Calculated properties

formula; symmetry; system; functional; result
ordered HgS0.5Te0.5; No. 31; under 1.5 GPa pressure; DFT-r2SCAN; "lattice parameter a 4.373 Å; b-axis length 8.753 Å; lattice parameter c 6.165 Å; ρ 7.893 g/cc; nearest-neighbor distance averaged over all atoms 2.608 Å; average distance from the Hg site to its 4 nearest neighbors 2.685 Å"
SiHF3; No. 36; under 6 GPa pressure; HSE06+D3; "lattice parameter a 5.285 Å; b-axis length 5.390 Å; lattice parameter c 7.539 Å; ρ 2.663 g/cc; nearest-neighbor distance averaged over all atoms 1.523 Å; shortest H–neighbor distance in the first coordination shell 1.441 Å"